Simulation summary

NiO4PtZn (#74) was studied in r2SCAN+U, where its absolute local spin moment on Ni including SOC equals 1.68 Bohr magnetons.
MgSr3Zn (#63) was studied in DFT-r2SCAN, where its elastic tensor component C11 equals 38.3 GPa, its elastic tensor component C12 equals 12.4 GPa, its elastic tensor component C13 equals 7.0 GPa, its elastic tensor component C22 equals 30.8 GPa, its elastic tensor component C23 equals 12.3 GPa and its elastic tensor component C33 equals 38.3 GPa.